1. α″-tricadmium diarsenide: r²SCAN+rVV10 D(E$_F$) 0.003 per eV per atom
2. CuP$_4$ (P2$_1$/c, #14): r²SCAN absorptive part of the interband relative permittivity at 3 eV 13, absorptive part of the interband relative permittivity at 5 eV 14